| crystal | system | functional | remark | maximum depth d$_{max}$ of Xe below the topmost host atom (negative above it) [Å] | maximum recoil energy E$_{R}$,max over slab atoms [eV] |
|---|---|---|---|---|---|
| Mo(110), with half a layer of O in threefold hollows (2×1) | one impact of a neutral 25 eV Xe atom, incident along the normal, on a line that passes 0.97 Å from Mo 0.1 Å below the top and 1.70 Å from Mo at the top, slab at 0 K | PBEsol molecular dynamics | not checked against measurements; one trajectory, not a mean | -0.97 | 10.01 |